Computed values

gallium(III) nitride, F_i–Mn_Ga, 0 charge state, S = 3/2, symmetry close to Cs | hybrid DFT (HSE06) | N↑ − N↓ summed over all F atoms: 0.00 electrons | N↑ − N↓ summed over all Ga atoms: 0.08 electrons | N↑ − N↓ summed over all Mn atoms: 3.27 electrons | N↑ − N↓ summed over all N atoms: -0.35 electrons
monoclinic ZrO2 (P21/c), Nb on Zr's site next to interstitial F, charge -2, spin 1, about C1 symmetry | DD-PBE0 on HSE06 geometries | N↑ − N↓ summed over all F atoms: 0.01 electrons | N↑ − N↓ summed over all Nb atoms: 1.44 electrons | N↑ − N↓ summed over all O atoms: 0.41 electrons | N↑ − N↓ summed over all Zr atoms: 0.14 electrons
hexagonal La2O3 (P-3m1), F on O's site next to a vacancy of La, charge -3, spin 1/2, on the O site with 4 La at a mean 2.39 Å, about Cs symmetry | PBEsol on HSE06 geometries | N↑ − N↓ summed over all F atoms: 0.05 electrons | N↑ − N↓ summed over all La atoms: 0.55 electrons | N↑ − N↓ summed over all O atoms: 0.40 electrons